First-principles data

the transition state in the aqueous cleavage of the In-N bond of [In(OH)3-NH2]⁻ (a cluster model of InN in an alkali) by water (3 further explicit waters, in pure water, hydrolysis; at this point: In-N breaks) was studied in ωB97M-V/SMD//B3LYP-D4, where its In-N Wiberg bond order (bond to the leaving group) equals 0.08, its IAO partial charge of the central In equals 1.56 e and its IAO charge q(N) of the leaving atom equals -0.84 e.
the first transition state in the aqueous cleavage of the In-N bond of [In(OH)3-NH2]⁻ (a cluster model of InN in an alkali) by H2O2 (keeping its O-O bond) (3 further explicit waters, etchant at 1 mol/L, a path on which the metal first binds the new group; at this point: In-O forms and 2 H transfers) was studied in ωB97M-V/SMD//B3LYP-D4, where its In-N Wiberg bond order (bond to the leaving group) equals 0.33, its IAO partial charge of the central In equals 1.53 e, its IAO charge q(N) of the leaving atom equals -0.81 e and its Wiberg bond order of the In–O bond being formed equals 0.16.